DFT results

formula & symmetry & case & method & remark & result \\
\hline
bcc-Mo Σ11[1-10](113) STGB with F impurities & - & 1.01 at/nm² of solute & r2SCAN & this method missed its lab check & strongest-binding-site segregation energy, relative to the most stable site in bulk Mo (negative if bound) -2.75 eV \\
HfO2/Si(001) stack & - & Si dangling bond (backed by three Si) with Sb in place of the Si (charge 0; 0.3 Å into the Si from the interface; nearest its centre are Sb at 0.0 Å, Si at 2.5 Å and Si at 2.6 Å) in a stack & PBEsol on HSE06 geometries & atoms' shifts narrowly missed their lab check; one small model of the interface & initial-state contribution to the defect-induced O 1s binding-energy shift of an atom 3.8 Å from the defect's center 0.00 eV; defect-induced O 1s XPS binding energy shift in the initial-state approximation for the one atom of the lower-valued of 2 types located 3.9 Å from the center of the defect -0.04 eV; defect-induced chemical shift of the oxygen 1s binding energy (initial state, one atom, higher-valued of 2 environments at 3.9 Å from the defect centre) 0.04 eV; initial-state contribution to the defect-induced Si 2p binding-energy shift of an atom 3.9 Å from the defect's center -0.03 eV; defect-induced Si 2p XPS binding energy shift in the initial-state approximation for the one atom of the lower-valued of 2 types located 4.0 Å from the center of the defect 0.00 eV; defect-induced chemical shift of the silicon 2p binding energy (initial state, one atom, higher-valued of 2 environments at 4.0 Å from the defect centre) 0.06 eV \\
the reaction Co(CH2CHCH2)(CO)3* + H* → Co(CO)3* + CH3CHCH2* on Co/Si-terminated CoSi(100) & - & - & r2SCAN+rVV10//rev-vdW-DF2 & the same calculation in rev-vdW-DF2 missed its lab check; the energy of spin polarization is rev-vdW-DF2's; the saddle is only one stage's, and another may be higher; DFT didn't follow the whole path; the slab's lower magnetic state isn't used & barrier height from the separately adsorbed reactants 0.96 eV \\
SiO2(101) surface in the α-cristobalite phase with a silanol number of 4.9 OH/nm² (single silanols) & - & etch step (*O)2Si(OH)2 + HF(g) → (*O)SiF(OH)2 + *OH (HF breaking the Si-O back bond; once the site has reacted with 1 H2O), 1.63 nm² surface cell & r2SCAN+rVV10 & not checked against measurements & adsorption energy E_ads before reaction (negative = exothermic) -0.68 eV; reaction energy from separated reactants to product -0.47 eV; reaction energy from separated reactants to product at the most favorable site found -0.66 eV \\
the reaction CH3CH2CH2C* → CH2CH2CH2C* + H* on Ir(111) & - & - & rev-vdW-DF2 & not checked against measurements & ΔE of reaction with adsorbates at infinite separation -0.06 eV \\
TaN & P-6m2 & WC-type structure, under a constant hydrostatic pressure of 4 GPa, in tension along [0001], other stresses relaxed, stress and strain counted from the hydrostatic state & PBEsol & - & true stress at 1% elongation 7.99 GPa; true stress at 2.5% elongation 19.2 GPa; true stress at 5% elongation 36.4 GPa; true stress at 7.5% elongation 51.8 GPa; true stress at 10% elongation 65.5 GPa; true stress at 12.5% elongation 77.6 GPa \\
Zr(NEtMe)4 adsorbed on Si(100)-(2×1), with one F on each dimer atom & - & molecular adsorbate, areal density 0.42 nm⁻² & r2SCAN+rVV10 & partly dissociated, with a bond stretched by over 18%; at best metastable, as a reacted form is lower in r2SCAN+rVV10 & deformation energy of the substrate 2.36 eV; energy cost of distorting the adsorbate from its free geometry to its adsorbed geometry 1.45 eV; interaction energy of the deformed adsorbate and surface -5.43 eV; non-local van der Waals contribution to the adsorption energy -0.88 eV \\
Rh_4 on α-Al2O3(0001) with 15.3 μ-OH per nm² (hydroxylated surface) & - & energetically preferred 3D or upright adsorption geometry & r2SCAN+rVV10 & - & d_min(Rh-Rh) in the cluster 2.42 Å; minimum distance to surface H atoms 2.25 Å; cluster charge by Bader (QTAIM) partitioning 0.01 e; sum of the Hirshfeld spin moments of the cluster atoms 6.0 μ_B; cluster/support interaction energy with the isolated cluster kept at its adsorbed geometry (positive for attraction) 2.32 eV \\
InGaZnO4 in a low-density amorphous state at 5.24 g/cm³ & - & Ga atom (neighbours O at 1.84, 1.87, 1.88 and 1.94 Å; nearest metal Zn at 3.05 Å; 3.89 Å from the defect) at an O vacancy (charge +1; the missing O was bonded to 2 Ga and 1 Zn; nearest metals Ga at 1.8 Å, Ga at 1.8 Å, Zn at 2.1 Å, Zn at 2.9 Å and Zn at 3.6 Å) & r2SCAN & not checked against measurements; a learned potential made the glass; the structure isn't a minimum in HSE06; this method's Ga and In couplings were 30 to 70% too small in two measured radicals; the isotropic part lacks core polarization; this form is never the stable one in HSE06 & ⁶⁹Ga isotropic hyperfine coupling constant 90.6 MHz; smallest-magnitude ⁶⁹Ga A-tensor principal value 87.3 MHz; ⁶⁹Ga HFC tensor principal value of intermediate magnitude 87.6 MHz; principal ⁶⁹Ga hyperfine coupling constant of largest magnitude 97.0 MHz \\
zincblende aluminium phosphide & F-43m & iron atom occupying an aluminum lattice site & r2SCAN with HSE06 band edges & less sure for a partly filled d or f shell; this method missed its lab check & (0/−1) thermodynamic transition level above the valence band edge 1.54 eV; (0/−1) thermodynamic transition level below the conduction band edge 0.74 eV \\
gas-phase reaction SnMe3Br → SnMe3 + Br & - & - & PBE0-D3(BJ) & - & bond dissociation enthalpy (BDE) at 298 K 357.9 kJ/mol; ΔS(298 K, 1 bar) for the reaction 133 J/(mol K) \\
O interstitial near the amorphous HfO2/amorphous InGaZnO4 interface & - & d = 3.9 Å from interface 1 into a-HfO2, first shell: 3 Hf / 1 O (charge +2), 3 Hf (charge -2) & HSE06 & one site in one model; not converged with the cell's size; this method missed its lab check & U_eff = E(q+1) + E(q−1) − 2E(q) at q = +1 0.78 eV; U_eff = E(q+1) + E(q−1) − 2E(q) at q = 0 0.86 eV \\